Calculated properties

PBE run on Ge7S3Se4 (R3m), R3m ordering, 29% unlike pairs finished: atomic volume = 22.8 Å^3/atom
HSE06@PBE run on Ag2TeO3 (C2/m), -3% uniaxial strain along [100] finished: calculated lowest direct band-gap energy E_dir = 2.514 eV
WC run on ordered In0.8Ga0.2Sb (R3m) finished: calculated bandgap energy = 0.00 eV [experiment: In0.8Ga0.2Sb (alloy, F-43m): band gap 0.23 eV (polycrystal, 300 K, electrical and optical)]
PBE run on NiMo (P4/mmm) finished: electronic DOS in a window of about ±0.2 eV centered on the Fermi energy = 1.086 states/eV per atom, mean carrier speed at the Fermi energy = 3.945 10⁵ m/s, isotropic shear modulus μ (Hill approximation) = 90.33 GPa, modulus of elasticity (Hill average) = 240.3 GPa, c11 = 424.9 GPa, c12 = 102.8 GPa